DFT results

Calculations on oxygen on the nitrogen site (site 3 of 4) in ordered Ga0.75Al0.25N (P3m1) (1 in 16) with DFT-PBE yield a substitution energy of -0.77 eV.
Calculations on AlIn5P6 (Pm) with PBE+D4 yield a computed max. energy gap near EF of 0.719 eV and a computed E_gap (HOMO-LUMO) of 0.719 eV.
With DFT-PBEsol, we obtain for the ordered Ge0.5Si0.5O2(010) surface (P2_1/c) (10.9 Å film) an IP of 8.24 eV.
With DFT (LDA), we obtain for S substituting for Se (site 4 of 4) in NbWMo2Se8 (P-6m2) (1 in 24) a N(E) within ~0.4 eV of EF of 0.236 states/eV per atom.
With DFT-HSE06, we obtain for a sheet of WMoS3Se (Pm) (1 layer) (remark: doubtful) an electron affinity (EA) of 3.99 eV.
Calculations on Hg substituting for Al (site 2 of 2) in D022 TiAl3 (I4/mmm) (1 in 27) with SCAN yield a N(E) within ~0.4 eV of EF of 0.456 states/eV per atom.
Calculations on ordered Si1.5Ge1.5N4 (Cc) with DFT-PBEsol yield a lattice parameter along the a axis of 7.967 Å, a lattice parameter b of 13.87 Å, a unit cell dimension c of 5.792 Å and an interaxial angle β in the conventional cell of 90.60 degrees.
With PET-OMat-S (machine-learned potential), we obtain for the ordered Ta0.5Nb0.5N(11-20) surface (P-6m2) (4.4 Å film) a surface energy of 2.63 J m⁻².
Calculations on ordered ZnS0.4Se0.4Te0.2 (I-4m2) with SevenNet-l3i5+D3(BJ) (machine-learned potential) yield a bulk elastic modulus of 68 GPa.
Calculations on a neutral Ba vacancy in Ba2ZrTiO6 (Fm-3m) (40-atom cell, from the pure elements) with DFT-PBEsol yield a formation enthalpy of 8.89 eV.
With DFT (LDA), we obtain for the β-zirconium monosilicide(001) surface (Cmcm) (13.1 Å film) a N(E) within ~0.2 eV of EF of 0.351 states/eV per atom.
Calculations on GePbN2O (Cm) with MACE-MPA-0+D3(BJ) (machine-learned potential) yield an arithmetic mean of the Voigt and Reuss shear moduli of 18.82 GPa, a VRH-averaged elastic modulus E of 49.35 GPa, a highest Γ-point phonon frequency of the simulation cell of 700.5 cm^-1, a νH of 0.311, a polycrystalline longitudinal sound velocity of 3.227 km/s and an aggregate shear-wave velocity VS of 1.691 km/s.
With DFT-PBEsol, we obtain for the ordered InP0.8As0.2(100) surface (Imm2) (4.2 Å film) (remark: doubtful: it includes the strain energy of another functional's geometry) a surface energy of 0.56 J m⁻².
Calculations on ordered PtS0.5SeTe0.5 (P3m1) with MS2 (remark: doubtful: it includes the strain energy of another functional's geometry) yield a heat of formation of -0.32 eV atom⁻¹.
With r²SCAN+D3(BJ), we obtain for a sheet of GaTeCl (Pnnm) (1 layer) a harmonic mean of the directional hole effective masses of 0.301 m_0.
With HSE06@PBE, we obtain for CdZnSn2O6 (R3) a computed max. energy gap near EF of 2.953 eV and a computed E_gap (HOMO-LUMO) of 2.953 eV.